{"compound": "KTa0.5Nb0.5O3/Ba0.5Sr0.5HfO3 on PbSnO3(001)", "method": "a dielectric-dependent hybrid + spin-orbit coupling", "remark": "this method failed a lab check: barrier for electrons", "electron barrier from the first layer into the second [eV]": 2.370}